* NaCuO2 (C2/m, monoclinic), ion: Na, by: vacancy, directions: 1: r2SCAN (on a learned potential's structures, which DFT didn't relax again where its forces were small, with any size correction from that potential's own relaxations) Na vacancy migration barrier 0.09 eV
* Na3NO4 (R3c), ion: Na, by: vacancy, directions: 1: r2SCAN (on a learned potential's structures, which DFT didn't relax again where its forces were small, with any size correction from that potential's own relaxations) Na vacancy migration barrier 0.00 eV